First-principles data

Within DFT (r2SCAN), P3 Ru1 (P-1, No. 2) is found to have a computed band gap of 1.2 eV.
As1 Bi3 La4 O4 Ti2 Zn2 (Fmm2, No. 42) was studied in hybrid DFT (HSE06), where its computed band gap equals 0.0 eV.
the (100) Al1 Au3 Pd4 surface (I4/mmm, No. 139) (8.2 Å film) was studied in WC, where its computed band gap equals 0.0 eV.
the (101) Ge1 Ti2 surface (I4/mcm, No. 140) (11.7 Å film) was studied in HISS, where its computed band gap equals 0.0 eV.
The (110) surface of TiTaNb2N4 (P4mm) (8.6 Å film) was studied in hybrid DFT (HSE06), where its computed band gap equals 0.0 eV.
rubidium manganese bromide (P6<sub>3</sub>/mmc, No. 194) was studied in HISS (remark: not the ground state), where its computed band gap equals 4.6 eV.
The (11-20) surface of Ba2Zn2SiSn (P-6m2) (4.5 Å film) was studied in hybrid DFT (HSE06), where its computed band gap equals 0.9 eV.
Within DFT (PBEsol), Al4 S2 Se3 (C2/m, No. 12) is found to have a computed band gap of 0.0 eV.
Within HSE06+D3(BJ), SbSeCl (P21/m) is found to have a computed band gap of 1.4 eV.
Within HISS, the (101) surface of Ca3Pd2 (P4/mbm) (14.5 Å film) is found to have a computed band gap of 0.0 eV.
the (100) Cu8 In1 surface (I4/mmm, No. 139) (7.8 Å film) was studied in r²SCAN+D3(BJ), where its computed band gap equals 0.0 eV.
Within r²SCAN+D3(BJ), a 2D sheet of ordered InTe<sub>0.5</sub>Se<sub>0.5</sub> (P-3m1, No. 164) (2 layers) is found to have a computed band gap of 1.3 eV.
Within hybrid DFT (HSE06), the (100) Ba2 Bi1 Hg1 Sb1 surface (Cmc2<sub>1</sub>, No. 36) (7.4 Å film) is found to have a computed band gap of 1.2 eV.
Within hybrid DFT (HSE06), the (100) Cu1 F3 Tl1 surface (I4/mcm, No. 140) (8.9 Å film) is found to have a computed band gap of 0.0 eV.
KHSeO3 (P-1) was studied in DFT (r2SCAN), where its computed band gap equals 4.8 eV.
Within HISS, the (10-10) Br6 Cs2 Hg1 Sn1 surface (R-3, No. 148) (9.2 Å film) (remark: doubtful: the cells may differ in a second way, such as a distortion that only some of them made, so their differences needn't come from the stated change) is found to have a computed band gap of 3.4 eV.
Within HISS, a 2D sheet of Se8 Sn3 Zr1 (P2/m, No. 10) (2 layers) is found to have a computed band gap of 1.1 eV.
A (001)-oriented film of Cr1 Eu1 O3 (about 8 Å thick, with Se for the outermost O) was studied in hybrid DFT (HSE06), where its computed band gap equals 0.0 eV.
The (100) surface of HfZrZn4 (Immm) (8.5 Å film) was studied in OFR2, where its computed band gap equals 0.0 eV.
Within hybrid DFT (HSE06), the (100) Ge1 Ir2 La1 Si1 surface (I4mm, No. 107) (12.4 Å film) is found to have a computed band gap of 0.0 eV.
Al2 Ge3 Ni1 Ru4 (Cm, No. 8) was studied in HSE12, where its computed band gap equals 0.0 eV.
Within rMS-RPBEl, Ir1 Mg1 O6 Sr1 (P312, No. 149) is found to have a computed band gap of 0.0 eV.
the (11-20) ordered Cd<sub>0.25</sub>Zn<sub>0.75</sub>Te surface (R3m, No. 160) (4.4 Å film) was studied in HLE16, where its computed band gap equals 3.1 eV.
Within hybrid DFT (HSE06), the (11-20) C4 Hf1 Nb1 Ta2 surface (R3m, No. 160) (7.9 Å film) is found to have a computed band gap of 0.0 eV.